DFT results

[DFT-PBE] PbSb₂Te₄, isolated sheet: electron affinity = 4.3 eV
[r²SCAN+SOC] ZrWGe₂Si₂ [No. 38] (remark: doubtful: it includes the strain energy of another functional's geometry): formation energy = -0.1 eV per atom